crystal & case & functional & remark & ionization energy [eV] \\
\hline
bismuth telluride & sheet, +2% in-plane biaxial strain & PBE & - & 5.54 \\
BiSbSeTe$_2$ & sheet & PBE+D3(BJ) & doubtful & 5.18 \\
GeSb$_2$SeTe$_3$ & sheet & PBE & doubtful: the k-points may have missed a band edge, or a crossing of bands & 4.94 \\
WSSe & sheet & optB88-vdW & doubtful & 5.25 \\
boron antimonide & sheet & PBE & - & 4.51 \\
indium monosulfide & sheet, +3% in-plane biaxial strain & HSE06@PBE & - & 6.71 \\
platinum dioxide & sheet & HSE06 & - & 8.38 \\
Bi$_5$SbTe$_9$ & sheet & HSEsol & - & 5.62 \\
GeTiO$_3$ & sheet & LDA & - & 5.77 \\
SnAsSe$_3$ & sheet & HSE03 & - & 5.38 \\
SnGeS2 & sheet, on the lattice of SnGeSe2 & PBE0@PBE & doubtful & 5.50 \\
PbSnS2 & sheet, +0.75% biaxial strain in its plane & HSE06@PBE & doubtful & 5.15 \\
ZrSn$_3$S$_8$ & sheet, +1.2% in-plane biaxial strain & LDA & - & 6.87 \\
Tl$_4$O$_3$ & sheet, -2% in-plane biaxial strain & HSE06@PBE & - & 4.84 \\
Mo2Se3Te & sheet & r2SCAN & doubtful & 5.13 \\
Sb$_2$AsPS$_8$ & sheet & LDA & - & 5.86 \\
nickel chloride & sheet & revPBE & - & 6.55 \\
ZnGeI$_4$ & sheet & PBEsol & - & 5.61 \\
Ga$_2$SeS & sheet & HSE06 & doubtful & 6.73 \\
YInTe$_2$Cl$_2$ & sheet & PBE & doubtful & 5.76 \\
ZrSe2 & sheet, +2.4% uniaxial strain along a shortest lattice vector, other dimensions held & PBE & - & 5.67 \\
GaS & sheet, +1.5% uniaxial strain in its plane, at right angles to a shortest lattice vector & PBE+D4 & - & 6.33 \\
Al$_2$BN$_3$ & sheet, -2% in-plane biaxial strain & HSE06@PBE & - & 6.18 \\
SnSb2Te4 & sheet, +1.5% biaxial strain in its plane & LDA & - & 5.13 \\
Bi4Sb2Te9 & sheet & PBE & - & 4.44 \\
MoSTe & sheet & r2SCAN & doubtful & 6.03 \\
FeGaO$_2$Br$_2$ & sheet & PBEsol & doubtful & 6.28 \\
platinum disulfide & sheet, +1.2% in-plane biaxial strain & PBE & - & 6.33 \\
Pt$_4$Tl$_2$Bi$_3$Br$_3$ & sheet & r2SCAN & doubtful & 5.21 \\
gallium nitride & sheet & PBE+D3 & - & 5.32 \\
Bi2S3 & sheet & revPBE+D3 & - & 6.28 \\
In$_3$GaS$_4$ & sheet & r2SCAN & doubtful & 6.70 \\